First-principles data

- antipolar orthorhombic Pbca Hf$_{0.5}$Zr$_{0.5}$O$_2$ with a barium cation fraction of 3.12% and a compensating oxygen-vacancy concentration of 1.56% of O sites, clamped to the polar phase's (001) plane at +1% biaxial strain, in its own lowest orientation, one quasi-random Zr16Hf15BaO63 cell: r2SCAN (remark: not checked against measurements) pseudocubic lattice parameter, shortest axis 5.007 angstrom, middle pseudocubic lattice parameter 5.105 angstrom, longest pseudocubic lattice constant 5.341 angstrom
- antipolar Pbca phase of Hf$_{0.5}$Zr$_{0.5}$O$_2$ with Sr and Ta substituted on 3.12% and 6.25% of the cation sites, respectively, stress-free, one quasi-random Zr15Hf14Ta2SrO64 cell: PBEsol (remark: not checked against measurements) pseudocubic lattice parameter, shortest axis 5.014 angstrom, middle pseudocubic lattice parameter 5.068 angstrom, longest pseudocubic lattice constant 5.239 angstrom
- ZrO$_2$ in the tetragonal P42/nmc structure with Y replacing 3.12% of the cations and Cl replacing 1.56% of the anions, stress-free, one quasi-random Zr31YO63Cl cell: LDA (remark: not checked against measurements) pseudocubic lattice parameter, shortest axis 5.064 angstrom, middle pseudocubic lattice parameter 5.067 angstrom, longest pseudocubic lattice constant 5.156 angstrom
- non-polar orthorhombic (Pbcn) Hf0.5Zr0.5O2 with Se on 6.25% of the anion sites, stress-free, one quasi-random Hf16Zr16O60Se4 cell: r2SCAN (remark: not checked against measurements) pseudocubic lattice parameter, shortest axis 5.055 angstrom, middle pseudocubic lattice parameter 5.293 angstrom, longest pseudocubic lattice constant 5.764 angstrom